Computed values

yttrium nickel rhodium oxide (Y2NiRhO6) (P21/c); r2SCAN+U (remark: without LO-TO splitting); highest zone-center phonon frequency 619 cm⁻¹